[DFT (LDA)] perovskite CaTiO₃ with 2 Ca replaced by Bi and 2 Ti by Sc in a supercell of 8 formula units, single SQS, relaxed to zero stress (remark: not checked against measurements; the perovskite cell's tilts and polarity may come from its cation order): ΔE vs. 0.75 CaTiO₃ (perovskite) + 0.25 BiScO₃ (perovskite) = 94.8 meV per formula unit